{"compound": "calcite-type chromium borate", "system": "Fe_Cr, 1 in 8", "method": "r2SCAN", "substitutional energy [eV]": 3.00}
{"compound": "Be24HfMn intermetallic", "space_group": "C2/m", "system": "Ga_Be (site 5 of 10), 1 in 24", "method": "MACE-MPA-0 (machine-learned potential)", "substitutional energy [eV]": 0.72}
{"compound": "As3 Ga4 P1", "space_group": "P-43m", "system": "Sb_P, 1 in 4", "method": "MACE-MPA-0+D3(BJ) (machine-learned potential)", "substitutional energy [eV]": 0.69}
{"compound": "C1 N1 V2", "space_group": "P4/mmm", "system": "P_C, 1 in 8", "method": "PBE", "substitutional energy [eV]": 1.73}
{"compound": "MoIrCuAl6 intermetallic", "space_group": "Cm", "system": "Au_Cu, 1 in 4", "method": "LDA", "substitutional energy [eV]": -0.81}
{"compound": "rutile-type zirconium dioxide", "system": "N_O, 1 in 16", "method": "PBEsol", "substitutional energy [eV]": 5.45}
{"compound": "SrIn2As2 (strontium indium arsenide)", "space_group": "P63/mmc", "system": "P_As, 1 in 12", "method": "r2SCAN", "remark": "doubtful", "substitutional energy [eV]": 0.09}
{"compound": "GeSi3O8", "space_group": "P-4", "system": "Sb substituting for Si (site 2 of 2), 1 in 6", "method": "PBEsol", "remark": "doubtful", "substitutional energy [eV]": 6.39}
{"compound": "As1 I1 Mg2", "space_group": "P3m1", "system": "Al_Mg (3-fold site), under -0.75% of biaxial strain in the (0001) plane (on the ordered crystal's own axes), 1 in 18", "method": "r2SCAN", "remark": "doubtful", "substitutional energy [eV]": 1.35}
{"compound": "As1 Ga3 P1 Sb1", "space_group": "P3m1", "system": "Si_Ga (next to 1 As and 3 P), 1 in 12", "method": "LDA", "remark": "doubtful: it includes the strain energy of another functional's geometry", "substitutional energy [eV]": 1.20}
{"compound": "Au5CuSn6 intermetallic", "space_group": "C2/m", "system": "Ga_Au (site 1 of 3), 1 in 15", "method": "PBEsol", "substitutional energy [eV]": 0.38}
{"compound": "Al2 As1 Ga2 N2 P1", "space_group": "P2", "system": "Si_P, 1 in 4", "method": "PET-OMAD-S (machine-learned potential)", "substitutional energy [eV]": 1.67}
{"compound": "B20 PtAl", "system": "Sn_Al, 1 in 16", "method": "PET-OMat-S (machine-learned potential)", "substitutional energy [eV]": 1.80}
{"compound": "C15 CaAl2", "space_group": "Fd-3m", "system": "Ga substituting for Al, 1 in 16", "method": "MACE-MPA-0 (machine-learned potential)", "substitutional energy [eV]": -0.23}
{"compound": "C1 Ge2 Si1", "space_group": "P3m1", "system": "Mn_Si (next to 4 C), 1 in 8", "method": "LDA", "remark": "doubtful: it includes the strain energy of another functional's geometry", "substitutional energy [eV]": 1.14}
{"compound": "PbZnS2 (lead zinc sulfide)", "space_group": "R-3m", "system": "In_Pb, under -4.5% of biaxial strain in the (0001) plane (on the ordered crystal's own axes), 1 in 8", "method": "LDA", "substitutional energy [eV]": 0.05}
{"compound": "PbCdS2 (lead cadmium sulfide)", "space_group": "R-3m", "system": "Sb_Pb, 1 in 7", "method": "PBEsol", "remark": "doubtful", "substitutional energy [eV]": 1.37}
{"compound": "As1 Bi1 Ga2", "space_group": "R3m", "system": "Sn_As, 1 in 13", "method": "LDA", "substitutional energy [eV]": 0.32}
{"compound": "Cd4 Se1 Te3", "space_group": "Pmm2", "system": "Sb_Se, 1 in 4", "method": "PBEsol", "substitutional energy [eV]": 1.84}
{"compound": "Li1 O6 Sb1 Sn2", "space_group": "R3", "system": "In_Sn (site 1 of 2), 1 in 6", "method": "PET-OMat-S (machine-learned potential)", "substitutional energy [eV]": 0.12}
{"compound": "C3 Ge2 Si3 Sn2", "space_group": "P3m1", "system": "P_Sn (3-fold site), 1 in 6", "method": "r2SCAN", "substitutional energy [eV]": 1.17}
{"compound": "S2 Se2 Ta1 W1", "space_group": "P-6m2", "system": "Sb_Se, 1 in 8", "method": "r²SCAN+D3(BJ)", "substitutional energy [eV]": 2.29}
{"compound": "magnesium metasilicate", "space_group": "C2/m", "system": "N_O (site 2 of 3), 1 in 18", "method": "LDA", "substitutional energy [eV]": 5.93}
{"compound": "HfTi4N5 (hafnium titanium nitride)", "space_group": "R-3m", "system": "C_N (site 2 of 3), 1 in 20", "method": "PBEsol", "substitutional energy [eV]": 1.74}